First-principles data

the gas-phase dissociation Rh(MeCp)(C2H4)2 → Rh(C2H4)2 + MeCp
functional: B2GP-PLYP-D3(BJ)//ωB97X-D3(BJ)
remark: not checked against measurements
bond strength (BDE, 0 K): 3.83 eV

gas-phase dissociation InMe(SH) → InMe + SH
functional: CCSD(T)//ωB97X-D3(BJ)
remark: not checked against measurements
bond strength (BDE, 0 K): 1.76 eV

reaction ZrF(OH)2(g) → Zr(OH)2(g) + F(g)
functional: ωB97M-V//ωB97X-D3(BJ)
remark: not checked against measurements; a ground state's spin is unsure
bond strength (BDE, 0 K): 7.01 eV

gas-phase dissociation IrMeCl → IrCl + CH3
functional: ωB97M-V//ωB97X-D3(BJ)
remark: not checked against measurements; a ground state's spin is unsure
bond strength (BDE, 0 K): 2.60 eV

the gas-phase dissociation Cu(O2CH) → Cu + O2CH
functional: ωB97M-V//ωB97X-D3(BJ)
remark: not checked against measurements
bond strength (BDE, 0 K): 3.69 eV

reaction SnO(OH)2(g) → Sn(OH)2(g) + O(g)
functional: B2GP-PLYP-D3(BJ)//ωB97X-D3(BJ)
remark: not checked against measurements
bond strength (BDE, 0 K): 2.37 eV

vapor-phase SiCl(NH2) splitting into neutral SiCl and NH2 fragments
functional: CCSD(T)//ωB97X-D3(BJ)
remark: not checked against measurements
bond strength (BDE, 0 K): 4.49 eV

the gas-phase dissociation MoCl4(OtBu) → MoCl3(OtBu) + Cl
functional: ωB97M-V//ωB97X-D3(BJ)
remark: not checked against measurements
bond strength (BDE, 0 K): 2.30 eV

the gas-phase dissociation SnCl2(PMe3) → SnCl(PMe3) + Cl
functional: ωB97M-V//ωB97X-D3(BJ)
remark: not checked against measurements
bond strength (BDE, 0 K): 4.04 eV

reaction CrOF3(g) → CrF3(g) + O(g)
functional: B2GP-PLYP-D3(BJ)//ωB97X-D3(BJ)
remark: not checked against measurements; spin-contaminated
bond strength (BDE, 0 K): 3.02 eV

gas-phase dissociation EtSH → CH2CH2SH + H, parent molecule: ethanethiol
functional: PBE0-D3(BJ)//ωB97X-D3(BJ)
remark: not checked against measurements
bond strength (BDE, 0 K): 4.11 eV

reaction PH2Cl(g) → PH2(g) + Cl(g)
functional: B2GP-PLYP-D3(BJ)//ωB97X-D3(BJ)
remark: not checked against measurements
bond strength (BDE, 0 K): 3.22 eV

vapor-phase Ga(OAc)2 splitting into neutral Ga(OAc) and OAc fragments
functional: r2SCAN-D4//ωB97X-D3(BJ)
remark: not checked against measurements
bond strength (BDE, 0 K): 2.25 eV

separation of gas-phase Si(SiCl3) into neutral Si and SiCl3 fragments
functional: ωB97M-V//ωB97X-D3(BJ)
remark: not checked against measurements
bond strength (BDE, 0 K): 2.80 eV

vapor-phase W(CO)3 splitting into neutral W(CO)2 and CO fragments
functional: CCSD(T)//ωB97X-D3(BJ)
remark: not checked against measurements
bond strength (BDE, 0 K): 2.77 eV

Hf + F dissociation channel of the isolated HfF molecule
functional: r2SCAN-D4//ωB97X-D3(BJ)
remark: not checked against measurements; an atom's spin-orbit lowering may be too small
bond strength (BDE, 0 K): 6.90 eV

gas-phase dissociation NHiPr → iPr + NH, parent molecule: isopropylaminyl radical
functional: PBE0-D3(BJ)//ωB97X-D3(BJ)
remark: not checked against measurements
bond strength (BDE, 0 K): 3.26 eV

vapor-phase InH3(NH3) splitting into neutral InH3 and NH3 fragments
functional: PBE0-D3(BJ)//ωB97X-D3(BJ)
remark: not checked against measurements
bond strength (BDE, 0 K): 0.72 eV

reaction AlF(NH2)2(g) → Al(NH2)2(g) + F(g)
functional: ωB97M-V//ωB97X-D3(BJ)
remark: not checked against measurements
bond strength (BDE, 0 K): 6.95 eV

reaction HfBr3(g) → HfBr2(g) + Br(g)
functional: CCSD(T)//ωB97X-D3(BJ)
remark: not checked against measurements
bond strength (BDE, 0 K): 4.42 eV

gas-phase dissociation YMe2(OH) → YMe(OH) + CH3
functional: r2SCAN-D4//ωB97X-D3(BJ)
remark: not checked against measurements
bond strength (BDE, 0 K): 2.51 eV

the gas-phase dissociation Co(EtCp)2 → Co(EtCp) + EtCp
functional: ωB97M-V//ωB97X-D3(BJ)
remark: not checked against measurements
bond strength (BDE, 0 K): 3.64 eV

gas-phase dissociation CuH(dmap) → CuH + dmap, dmap: 1-dimethylamino-2-propoxo
functional: r2SCAN-D4//ωB97X-D3(BJ)
remark: not checked against measurements
bond strength (BDE, 0 K): 2.78 eV

the gas-phase dissociation Al(SiH3)Cl2 → AlCl2 + SiH3
functional: r2SCAN-D4//ωB97X-D3(BJ)
remark: not checked against measurements
bond strength (BDE, 0 K): 2.78 eV

vapor-phase Co(CO)2(NO)(NH3) splitting into neutral Co(CO)(NO)(NH3) and CO fragments
functional: B2GP-PLYP-D3(BJ)//ωB97X-D3(BJ)
remark: not checked against measurements
bond strength (BDE, 0 K): 1.66 eV

gas-phase dissociation AsH2(NHMe) → AsH(NHMe) + H
functional: CCSD(T)//ωB97X-D3(BJ)
remark: not checked against measurements
bond strength (BDE, 0 K): 2.91 eV

reaction SbFCl(g) → SbF(g) + Cl(g)
functional: ωB97M-V//ωB97X-D3(BJ)
remark: not checked against measurements
bond strength (BDE, 0 K): 3.34 eV

reaction Si2H5Cl(g) → Si2H5(g) + Cl(g), parent molecule: chlorodisilane
functional: ωB97M-V//ωB97X-D3(BJ)
remark: not checked against measurements
bond strength (BDE, 0 K): 4.58 eV

the gas-phase dissociation FeF(CO)3 → Fe(CO)3 + F
functional: B2GP-PLYP-D3(BJ)//ωB97X-D3(BJ)
remark: not checked against measurements; a ground state's spin is unsure; spin-contaminated
bond strength (BDE, 0 K): 3.90 eV

the gas-phase dissociation BMe3(AsH3) → BMe3 + AsH3
functional: CCSD(T)//ωB97X-D3(BJ)
remark: not checked against measurements
bond strength (BDE, 0 K): 0.05 eV

the gas-phase dissociation GaMe(dmae) → GaMe + dmae, dmae: 2-dimethylaminoethoxo
functional: B2GP-PLYP-D3(BJ)//ωB97X-D3(BJ)
remark: not checked against measurements
bond strength (BDE, 0 K): 3.03 eV

the gas-phase dissociation AsCl2(SMe) → AsCl(SMe) + Cl
functional: ωB97M-V//ωB97X-D3(BJ)
remark: not checked against measurements
bond strength (BDE, 0 K): 3.20 eV